Computed values

With DD-PBE0 on HSE06 geometries, we obtain for a nearest-neighbor Sc_Hf–Sr_Hf pair in HfZrO₄ (space group Pc) (polar orthorhombic phase, Hf and Zr in alternate (001) planes, charge 0, spin 1/2, about C1 symmetry, nucleus: Zr with 7 O at 2.02 to 2.32 Å, 2.12 Å from the atom with the most spin) (remark: a lower, rearranged state exists; the isotropic part is numerically unsure by about 3 MHz; the isotropic part lacks core polarization) an isotropic ⁹¹Zr hyperfine coupling a of 13.9 MHz.
Calculations on interstitial O near the a-HfO₂/a-InGaZnO₄ interface (0.8 Å into the amorphous HfO₂ layer from interface #2, charge-0 geometry bonded to 1 Hf + 1 In + 1 O, charge--2 geometry bonded to 3 Hf + 1 In) with HSE06 (remark: one site in one model) yield a net spin moment (charge state -1) of 1 μB, a length of the O atom's shortest bond, to In (charge state -1) of 2.107 Å, an intrinsic atomic orbital (IAO) charge of the O atom (charge state -1) of -0.61 e and a largest Hirshfeld spin of one atom, on O (charge state -1) of 0.48 μB.